1. Si(100)-(2×1) with the dangling bond of every dimer atom saturated by one H, Cl atom (in Cl2Si; bonded to Si; one of 2 alike) of reacted SiCl2 (inserted into a surface Si-Si bond), adsorbed at an areal density of 0.85/nm²: r²SCAN ΔSCF on r²SCAN+rVV10 geometries (remark: its lab check passed, but had no case like this; other products may be lower) core-level Cl 2p3/2 binding energy (from the vacuum level of the adsorbate-free surface, calibrated to one measured line) 203.92 eV
2. a free-standing (100) film of 8 cation layers cut from tetragonal (P42/nmc) HfO2, indexed on a 3.6 × 3.6 × 5.2 Å cell, with 1 × (O replaced by 2 F) on each face per 37 Å² cell: r²SCAN+rVV10 (remark: the same calculation in HSE06 missed its lab check; it may have no barrier to the lower form; only metastable; the k-mesh can miss a band edge) ionisation energy (from the bulk band edge, face with the higher vacuum level) 9.27 eV, ionisation energy (from the bulk band edge, face with the lower vacuum level) 8.64 eV
3. an N dangling bond (backed by two Si and one Al) near the interface of Si3N4 on the polar faces of Al0.25Ga0.75N, 1.1 Å into the amorphous Si3N4 from interface 1, the metal face, (0001), of Al0.25Ga0.75N against Si3N4, Fermi level at the VBM of Al0.25Ga0.75N, against H2 molecules: r2SCAN (remark: one site in one model; the carrier is trapped on other atoms nearby; not checked against measurements) formation energy from the H-passivated site (charge 0) 1.81 eV
4. InGaZnO4 (amorphous, quench rate = 3 K/ps), O atom (bonded to 3 Ga; 3.56 Å from the defect) at an O vacancy holding one H (charge -1; as H on metal; the missing O was bonded to 1 In, 1 Ga and 2 Zn; nearest metals Ga at 1.2 Å, Ga at 1.7 Å, Ga at 2.8 Å, Zn at 3.0 Å and In at 3.3 Å): r2SCAN (remark: such values missed their lab check; a learned potential made the glass; it may ionize in a larger cell; metals trap two of the electrons, and in HSE06 such forms are almost never as stable as charge +1) quadrupole coupling C_Q of ¹⁷O 3.69 MHz, field-gradient asymmetry η 0.84
5. amorphous multicomponent oxide with In, Ga and Zn cations in a mole ratio of 3:1:2, O atom (bonded to 4 In; 3.48 Å from the defect) at interstitial H (charge +1; as a hydroxyl; nearest metals Zn at 2.3 Å, Zn at 2.4 Å, In at 2.6 Å, In at 2.6 Å and In at 2.8 Å): HSE06 on r²SCAN geometries (remark: such values missed their lab check; a learned potential made the glass) quadrupole coupling C_Q of ¹⁷O 2.54 MHz
6. aluminum (Al) (space group Fm-3m), orientation-averaged, single crystal, diffuse surface scattering (p = 0): RPBE + a Boltzmann size-effect model thin-film resistivity at 295 K (5 nm thick) 7.03 μΩ cm, thin-film resistivity at 295 K (10 nm thick) 4.93 μΩ cm, thin-film resistivity at 295 K (20 nm thick) 3.75 μΩ cm, thin-film resistivity at 295 K (50 nm thick) 3.00 μΩ cm
7. reaction of surface-bound MoO(OH)Br2 with one hydrogen adatom that leaves MoOBr2 and H2O adsorbed on the Mo/N-terminated (001) face of beta-phase Mo2N: harmonic transition-state theory on r²SCAN+rVV10//rev-vdW-DF2 (remark: the same calculation in rev-vdW-DF2 missed its lab check on barriers; the saddle is only one stage's, and another may be higher; DFT didn't follow the whole path) log10 of the forward rate constant in s⁻¹ (200 °C, per site at unit coverages) -8.6, log10 of the forward rate constant in s⁻¹ (300 °C, per site at unit coverages) -4.7, log10 of the forward rate constant in s⁻¹ (400 °C, per site at unit coverages) -2.0, log10 of the backward rate constant in s⁻¹ (300 °C, per site at unit coverages) 9.2
8. Al(C2H5)3 adsorbed on Al-terminated θ-CuAl2(001) precovered with 2.2 acac per nm², 1.83 nm² cell, acac: acetylacetonate: RPBE//rev-vdW-DF2 (remark: the same calculation in rev-vdW-DF2 missed its lab check on clean surfaces; the surface itself rearranges; the layer rearranges into a higher form than its reference, and a lower one may exist; the layer has a lower arrangement that the search missed; the clean surface's cell may differ in width; it binds differently on the clean surface) change in adsorption energy from the clean surface (positive if weaker) 1.16 eV